{"formula": "Ta2AgAl3", "sg": "P63/mmc, No. 194", "case": "(10-10) surface plane, 9.0 Å film", "xc": "r2SCAN+SOC", "vacuum work function [eV]": 4.31}
{"formula": "VMn2Co", "sg": "Fm-3m, No. 225", "xc": "PBEsol", "remark": "doubtful", "density of electronic states g(E) within roughly 0.2 eV on either side of the Fermi level [states/eV per atom]": 1.054, "Fermi-surface average of v_F [10⁵ m/s]": 1.971, "spin polarisation near the Fermi level [%]": 46.16, "Voigt–Reuss–Hill shear modulus [GPa]": 97.67, "E_VRH [GPa]": 250.9, "C11 [GPa]": 296.0}
{"formula": "TaRh2Ni", "sg": "I4/mmm, No. 139", "case": "(100) surface plane, 7.7 Å film", "xc": "mBEEF", "density of electronic states g(E) within roughly 0.2 eV on either side of the Fermi level [states/eV per atom]": 0.876}
{"formula": "SrNi2Ge", "sg": "R-3m", "case": "(11-20) surface, 6.1 Å film", "xc": "r²SCAN", "vacuum work function [eV]": 3.34}